Calculated properties

HSE06 on r2SCAN geometries predicts that Si3Ge (P-4m2) with As on 6.25% of the Ge sites (7.5×10²⁰ cm⁻³) (ordered alloy, periodic array of neutral dopants, at the undoped r2SCAN lattice, no spin-orbit coupling) (remark: this method missed its lab check) has an electron optical mass (pristine host, rigid-band model, same carrier concentration) of 0.433 m_0 and a rigid-band unscreened plasma energy of the pristine host at equal electron density of 1.55 eV.
r2SCAN predicts that heavily arsenic-doped Si3Ge (P-4m2) with 4.17% silicon-site substitution (1.5×10²¹ cm⁻³) (ordered alloy, periodic array of neutral dopants, site beside 2 Si and 2 Ge, at the undoped r2SCAN lattice, site symmetry mm2, no spin-orbit coupling) (remark: the same calculation in HSE06 missed its lab check; another form is close in energy, and other methods may prefer it) has an electron optical mass (pristine host, rigid-band model, same carrier concentration) of 0.461 m_0 and a rigid-band unscreened plasma energy of the pristine host at equal electron density of 2.12 eV.
r2SCAN predicts that Si (Fd-3m) with Sb on 1.56% of the Si sites (7.7×10²⁰ cm⁻³) (periodic array of neutral dopants, at the undoped r2SCAN lattice, no spin-orbit coupling) (remark: the same calculation in HSE06 missed its lab check) has an electron optical mass (pristine host, rigid-band model, same carrier concentration) of 0.362 m_0 and a rigid-band unscreened plasma energy of the pristine host at equal electron density of 1.72 eV.
HSE06 on r2SCAN geometries predicts that Si3Ge (P-4m2) doped with bismuth to 7.5×10²⁰ cm⁻³ (2.08% of the silicon sites) (ordered alloy, periodic array of neutral dopants, site beside 2 Si and 2 Ge, at the undoped r2SCAN lattice, site symmetry mm2, no spin-orbit coupling) (remark: this method missed its lab check; another form is close in energy, and other methods may prefer it; the sampled k-points may miss some valleys) has a m*_opt (undoped host + jellium, same electron concentration) of 0.428 m_0 and an unscreened ħω_p (undoped host, same electron count, jellium background) of 1.56 eV.
r2SCAN predicts that Si (Fd-3m) with Sb on 0.781% of the Si sites (3.9×10²⁰ cm⁻³) (periodic array of neutral dopants, at the undoped r2SCAN lattice, no spin-orbit coupling) (remark: the same calculation in HSE06 missed its lab check) has an electron optical mass (pristine host, rigid-band model, same carrier concentration) of 0.337 m_0 and a rigid-band unscreened plasma energy of the pristine host at equal electron density of 1.26 eV.
LAK on r2SCAN geometries gives 3C-SiC (F-43m) with P on 6.25% of the C sites (3.0×10²¹ cm⁻³) (periodic array of neutral dopants, at the undoped r2SCAN lattice, no spin-orbit coupling) (remark: the same calculation in HSE06 missed its lab check) an electron optical mass (pristine host, rigid-band model, same carrier concentration) of 0.419 m_0 and a rigid-band unscreened plasma energy of the pristine host at equal electron density of 3.15 eV.
TASK on r2SCAN geometries gives 4H-SiC:P (P63mc, [P] = 1.0×10²¹ cm⁻³, 2.08% of C sites) (periodic supercell, dopant charge state q = 0, h site next to 4 Si, undoped r2SCAN cell parameters, site point group 3m, SOC not included) (remark: the same calculation in HSE06 missed its lab check; another form is close in energy, and other methods may prefer it) an electron optical mass (pristine host, rigid-band model, same carrier concentration) of 0.416 m_0 and a rigid-band unscreened plasma energy of the pristine host at equal electron density of 1.83 eV.
TASK on r2SCAN geometries gives Si3Ge (P-4m2) with Al on 6.25% of the Ge sites (7.5×10²⁰ cm⁻³) (ordered alloy, periodic array of neutral dopants, at the undoped r2SCAN lattice, no spin-orbit coupling) (remark: the same calculation in HSE06 missed its lab check) a rigid-band optical mass of the undoped host at the same hole density of 0.315 m_0 and a bare plasma frequency ω_p of the pristine host under rigid-band p-type doping to the same carrier density of 1.82 eV.
TASK on r2SCAN geometries predicts that Si3Ge (P-4m2) doped with arsenic to 3.8×10²⁰ cm⁻³ (3.12% of the germanium sites) (long-range-ordered alloy, regularly spaced neutral dopants, constrained to the pristine r2SCAN cell, no SO coupling) (remark: the same calculation in HSE06 missed its lab check; the sampled k-points may miss some valleys) has a m*_opt (undoped host + jellium, same electron concentration) of 0.431 m_0 and an unscreened ħω_p (undoped host, same electron count, jellium background) of 1.10 eV.
TASK on r2SCAN geometries gives SiGe (F-43m) with B replacing 0.926% of the Ge atoms (2.2×10²⁰ cm⁻³) (long-range-ordered alloy, regularly spaced neutral dopants, constrained to the pristine r2SCAN cell, no SO coupling) (remark: the same calculation in HSE06 missed its lab check) a rigid-band optical mass of the undoped host at the same hole density of 0.264 m_0 and a bare plasma frequency ω_p of the pristine host under rigid-band p-type doping to the same carrier density of 1.07 eV.
TASK on r2SCAN geometries gives Si3Ge (P-4m2) doped with antimony to 7.5×10²⁰ cm⁻³ (6.25% of the germanium sites) (long-range-ordered alloy, regularly spaced neutral dopants, constrained to the pristine r2SCAN cell, no SO coupling) (remark: the same calculation in HSE06 missed its lab check; the sampled k-points may miss some valleys) a m*_opt (undoped host + jellium, same electron concentration) of 0.432 m_0 and an unscreened ħω_p (undoped host, same electron count, jellium background) of 1.55 eV.
r2SCAN gives SiGe (F-43m) with In on 3.7% of the Si sites (8.7×10²⁰ cm⁻³) (ordered alloy, periodic array of neutral dopants, at the undoped r2SCAN lattice, no spin-orbit coupling) (remark: the same calculation in HSE06 missed its lab check) a rigid-band optical mass of the undoped host at the same hole density of 0.325 m_0 and a bare plasma frequency ω_p of the pristine host under rigid-band p-type doping to the same carrier density of 1.92 eV.
r2SCAN gives SiGe (F-43m) with In replacing 3.12% of the Ge atoms (7.3×10²⁰ cm⁻³) (long-range-ordered alloy, regularly spaced neutral dopants, constrained to the pristine r2SCAN cell, no SO coupling) (remark: the same calculation in HSE06 missed its lab check) a rigid-band optical mass of the undoped host at the same hole density of 0.317 m_0 and a bare plasma frequency ω_p of the pristine host under rigid-band p-type doping to the same carrier density of 1.78 eV.
TASK on r2SCAN geometries predicts that zinc-blende SiC (3C, F-43m) with 6.25% P substitution on the Si sublattice (3.0×10²¹ dopants/cm³) (periodic neutral impurities, r2SCAN lattice of the undoped host, spin-orbit coupling neglected) (remark: the same calculation in HSE06 missed its lab check) has an electron optical mass (pristine host, rigid-band model, same carrier concentration) of 0.385 m_0 and a rigid-band unscreened plasma energy of the pristine host at equal electron density of 3.29 eV.
LAK on r2SCAN+rVV10 geometries gives 2H-MoS2 (P63/mmc) with Nb on 4.17% of the Mo sites (7.7×10²⁰ cm⁻³) (bulk layered crystal, periodic array of neutral dopants, at the undoped r2SCAN+rVV10 lattice, no spin-orbit coupling) (remark: the same calculation in HSE06 missed its lab check) a rigid-band optical mass of the undoped host at the same hole density of 0.853 m_0 and a bare plasma frequency ω_p of the pristine host under rigid-band p-type doping to the same carrier density of 1.11 eV.
TASK on r2SCAN geometries gives 4H-SiC:B (P63mc, [B] = 3.0×10²¹ cm⁻³, 6.25% of Si sites) (periodic supercell, dopant charge state q = 0, h site next to 4 C, undoped r2SCAN cell parameters, site point group 3m, SOC not included) (remark: the same calculation in HSE06 missed its lab check; another form is close in energy, and other methods may prefer it) a rigid-band optical mass of the undoped host at the same hole density of 1.08 m_0 and a bare plasma frequency ω_p of the pristine host under rigid-band p-type doping to the same carrier density of 1.97 eV.
r2SCAN gives Si (Fd-3m) with As on 1.85% of the Si sites (9.2×10²⁰ cm⁻³) (periodic array of neutral dopants, at the undoped r2SCAN lattice, no spin-orbit coupling) (remark: the same calculation in HSE06 missed its lab check) an electron optical mass (pristine host, rigid-band model, same carrier concentration) of 0.363 m_0 and a rigid-band unscreened plasma energy of the pristine host at equal electron density of 1.87 eV.
LAK on r2SCAN geometries gives 3C-SiC (F-43m) with Bi on 1.56% of the Si sites (7.6×10²⁰ cm⁻³) (periodic array of neutral dopants, at the undoped r2SCAN lattice, no spin-orbit coupling) (remark: the same calculation in HSE06 missed its lab check) an electron optical mass (pristine host, rigid-band model, same carrier concentration) of 0.352 m_0 and a rigid-band unscreened plasma energy of the pristine host at equal electron density of 1.72 eV.
r2SCAN predicts that bulk Si (Fd-3m) containing Al_Si defects at a site fraction of 1.85% (9.2×10²⁰ cm⁻³) (periodic neutral impurities, r2SCAN lattice of the undoped host, spin-orbit coupling neglected) (remark: the same calculation in HSE06 missed its lab check) has a rigid-band optical mass of the undoped host at the same hole density of 0.372 m_0 and a bare plasma frequency ω_p of the pristine host under rigid-band p-type doping to the same carrier density of 1.85 eV.
r2SCAN on r2SCAN+rVV10 geometries gives 2H-MoSe2:Ta (P63/mmc, [Ta] = 5.0×10²⁰ cm⁻³, 3.12% of Mo sites) (periodically doped bulk layered solid, neutral dopants, cell held at the pristine r2SCAN+rVV10 size and shape, no spin-orbit interaction) (remark: the same calculation in HSE06 missed its lab check; the sampled k-points may miss some valleys) an optical mass of the pristine host at the same hole density with compensating jellium of 1.00 m_0 and an unscreened plasma frequency ħω_p (undoped host, same hole density, compensating jellium) of 0.834 eV.
HSE06 on r2SCAN geometries gives Si (Fd-3m) with Al on 1.56% of the Si sites (7.7×10²⁰ cm⁻³) (periodic array of neutral dopants, at the undoped r2SCAN lattice, no spin-orbit coupling) (remark: this method missed its lab check) a rigid-band optical mass of the undoped host at the same hole density of 0.370 m_0 and a bare plasma frequency ω_p of the pristine host under rigid-band p-type doping to the same carrier density of 1.70 eV.
LAK on r2SCAN geometries predicts that 4H-SiC:Ga (P63mc, [Ga] = 1.3×10²¹ cm⁻³, 2.78% of Si sites) (periodic supercell, dopant charge state q = 0, h site next to 4 C, undoped r2SCAN cell parameters, site point group 3m, SOC not included) (remark: the same calculation in HSE06 missed its lab check; another form is close in energy, and other methods may prefer it) has a rigid-band optical mass of the undoped host at the same hole density of 1.06 m_0 and a bare plasma frequency ω_p of the pristine host under rigid-band p-type doping to the same carrier density of 1.32 eV.
LAK on r2SCAN geometries predicts that Si3Ge (P-4m2) doped with bismuth to 2.5×10²⁰ cm⁻³ (2.08% of the germanium sites) (long-range-ordered alloy, regularly spaced neutral dopants, constrained to the pristine r2SCAN cell, no SO coupling) (remark: the same calculation in HSE06 missed its lab check) has an electron optical mass (pristine host, rigid-band model, same carrier concentration) of 0.450 m_0 and a rigid-band unscreened plasma energy of the pristine host at equal electron density of 0.877 eV.
TASK on r2SCAN geometries predicts that SiGe (F-43m) with B replacing 0.926% of the Si atoms (2.2×10²⁰ cm⁻³) (long-range-ordered alloy, regularly spaced neutral dopants, constrained to the pristine r2SCAN cell, no SO coupling) (remark: the same calculation in HSE06 missed its lab check) has a rigid-band optical mass of the undoped host at the same hole density of 0.264 m_0 and a bare plasma frequency ω_p of the pristine host under rigid-band p-type doping to the same carrier density of 1.07 eV.
TASK on r2SCAN geometries predicts that SiGe (F-43m) with Ga replacing 1.56% of the Ge atoms (3.7×10²⁰ cm⁻³) (long-range-ordered alloy, regularly spaced neutral dopants, constrained to the pristine r2SCAN cell, no SO coupling) (remark: the same calculation in HSE06 missed its lab check) has a rigid-band optical mass of the undoped host at the same hole density of 0.273 m_0 and a bare plasma frequency ω_p of the pristine host under rigid-band p-type doping to the same carrier density of 1.36 eV.
LAK on r2SCAN geometries predicts that 4H-SiC:Sb (P63mc, [Sb] = 1.0×10²¹ cm⁻³, 2.08% of Si sites) (periodic supercell, dopant charge state q = 0, h site next to 4 C, undoped r2SCAN cell parameters, site point group 3m, SOC not included) (remark: the same calculation in HSE06 missed its lab check; another form is close in energy, and other methods may prefer it) has an electron optical mass (pristine host, rigid-band model, same carrier concentration) of 0.443 m_0 and a rigid-band unscreened plasma energy of the pristine host at equal electron density of 1.77 eV.
LAK on r2SCAN geometries gives P-substituted 4H-SiC (P63mc, dopant concentration 7.6×10²⁰ cm⁻³, 1.56% of C positions) (periodic supercell, dopant charge state q = 0, h site next to 4 Si, undoped r2SCAN cell parameters, site point group 3m, SOC not included) (remark: the same calculation in HSE06 missed its lab check; another form is close in energy, and other methods may prefer it) an electron optical mass (pristine host, rigid-band model, same carrier concentration) of 0.433 m_0 and a rigid-band unscreened plasma energy of the pristine host at equal electron density of 1.55 eV.
r2SCAN predicts that zinc-blende SiC (3C, F-43m) with 6.25% Bi substitution on the C sublattice (3.0×10²¹ dopants/cm³) (periodic neutral impurities, r2SCAN lattice of the undoped host, spin-orbit coupling neglected) (remark: the same calculation in HSE06 missed its lab check) has an electron optical mass (pristine host, rigid-band model, same carrier concentration) of 0.413 m_0 and a rigid-band unscreened plasma energy of the pristine host at equal electron density of 3.18 eV.
TASK on r2SCAN geometries gives bulk Si (Fd-3m) containing Ga_Si defects at a site fraction of 0.781% (3.9×10²⁰ cm⁻³) (periodic neutral impurities, r2SCAN lattice of the undoped host, spin-orbit coupling neglected) (remark: the same calculation in HSE06 missed its lab check) a rigid-band optical mass of the undoped host at the same hole density of 0.313 m_0 and a bare plasma frequency ω_p of the pristine host under rigid-band p-type doping to the same carrier density of 1.31 eV.
LAK on r2SCAN geometries gives 4H-SiC (P63mc) with P on 0.781% of the C sites (3.8×10²⁰ cm⁻³) (periodic array of neutral dopants, site beside 4 Si (quasi-cubic), at the undoped r2SCAN lattice, site symmetry 3m, no spin-orbit coupling) (remark: the same calculation in HSE06 missed its lab check; another form is close in energy, and other methods may prefer it) an electron optical mass (pristine host, rigid-band model, same carrier concentration) of 0.422 m_0 and a rigid-band unscreened plasma energy of the pristine host at equal electron density of 1.11 eV.
LAK on r2SCAN geometries predicts that SiGe (F-43m) at 6.25% Sb occupancy of the Si site (1.5×10²¹ Sb atoms per cm³) (long-range-ordered alloy, regularly spaced neutral dopants, constrained to the pristine r2SCAN cell, no SO coupling) (remark: the same calculation in HSE06 missed its lab check) has an electron optical mass (pristine host, rigid-band model, same carrier concentration) of 0.406 m_0 and a rigid-band unscreened plasma energy of the pristine host at equal electron density of 2.23 eV.
TASK on r2SCAN geometries predicts that bulk Si (Fd-3m) containing Bi_Si defects at a site fraction of 0.781% (3.9×10²⁰ cm⁻³) (periodic neutral impurities, r2SCAN lattice of the undoped host, spin-orbit coupling neglected) (remark: the same calculation in HSE06 missed its lab check) has an electron optical mass (pristine host, rigid-band model, same carrier concentration) of 0.318 m_0 and a rigid-band unscreened plasma energy of the pristine host at equal electron density of 1.30 eV.